Formula & Case & Functional & Remark & Result \\
\hline
TiN(111) with a mixed O/OH termination (O:OH = 2:1) filling all sites of the next N layer & surface O atom (bonded to 3 Ti; accepting an H bond from N; 0.1 Å below the adsorbate-free surface's top heavy atom) beside reacted SiMe2(NMe2)2 (turned into C6H19N2Si (with H from the slab, with no bond to the surface)), 1.08 nm⁻² coverage & r²SCAN+rVV10 & an idealized termination; other products may be lower & shortest bond length O-Ti 2.03 Å; longest bond length O-Ti 2.04 Å; hydrogen-bond length from H to its acceptor (accepted from N) 1.50 Å \\
OH-terminated anatase TiO$_{2}$(001) (4.7 terminal OH nm⁻²) & surface O atom (bonded to 3 Ti; 1.9 Å below the surface's top heavy atom; one of 9 alike) & r²SCAN+rVV10 & the real surface's full reconstruction is left out & shortest bond length O-Ti 1.94 Å; longest bond length O-Ti 2.00 Å \\
bare tetragonal SrTiO3(001), TiO2-ended & surface O atom (bonded to 2 Ti and 2 Sr; level with the surface's top heavy atom; one of 16 alike) & r²SCAN+rVV10 & the real surface's full reconstruction is left out & shortest bond length O-Ti 1.86 Å; longest bond length O-Ti 2.04 Å; shortest bond length O-Sr 2.63 Å; longest bond length O-Sr 2.72 Å \\